First-principles data

Calculations on Ba₄TaAs₄ (barium tantalum arsenide) (space group #137) with HSE06 yield a calculated band gap of 0.00 eV.
With r2SCAN, we obtain for CaLaPdGa (space group F-43m) a calculated band gap of 0.00 eV.
Calculations on O9 Ru1 Se3 (space group #9) with r2SCAN yield a calculated band gap of 0.68 eV.
With HSE06, we obtain for C₂₀H₄₄Li₂N₄ (space group #2) a calculated band gap of 4.34 eV.
Calculations on iron trialuminide (FeAl₃) (space group #136) with HSE06 yield a calculated band gap of 0.66 eV.
With HSE06, we obtain for AgInS2 (space group Pna21) a calculated band gap of 1.61 eV. Experimentally, AgInS2 (Pna21) has a band gap of 1.96 eV (orthorhombic, single crystal).
Calculations on N2 Pa2 Sb1 (space group #139) with HSE06 yield a calculated band gap of 0.00 eV.
Calculations on KCuPdF6 (space group P2) with HSE06 yield a calculated band gap of 2.07 eV.
With GW (G0W0 from r²SCAN), we obtain for Ba1 Cl1 N3 (space group #11) a calculated band gap of 7.07 eV.
Calculations on K₆U₂Mo₄O₂₁ (potassium uranium molybdenum oxide) (space group #2) with HSE06 yield a calculated band gap of 4.19 eV.
Calculations on CdMnS₂ (cadmium manganese sulfide) (space group #156) with HSE06 yield a calculated band gap of 2.84 eV. Measurements on Mn0.5Cd0.5S (alloy) find an optical gap of 2.24 eV (powder, direct-gap plot, (αhν)^2, diffuse reflectance Tauc plot).
With r2SCAN, we obtain for YScZn₁₇ intermetallic (space group #160) a calculated band gap of 0.00 eV.
Calculations on C14 Laves phase DyMg2 (space group P63/mmc) with r2SCAN (remark: 4f levels left out) yield a calculated band gap of 0.00 eV.
With HSE06, we obtain for K4SrNp3O12 (space group Im-3m) a calculated band gap of 3.62 eV.
With HSE06, we obtain for Cu₂AuAlS₄ (copper gold aluminum sulfide) (space group #121) a calculated band gap of 0.00 eV.
Calculations on La₃FeBi intermetallic (space group #38) with r²SCAN+rVV10 yield a calculated band gap of 0.00 eV.